Zn on Ga in FER-type silica with 0 Ge; PBE-D3; binding of CO 62.1 kJ/mol; binding of CO2 56.0 kJ/mol; density 2.04 g/cm³; largest sphere that passes 3.4 Å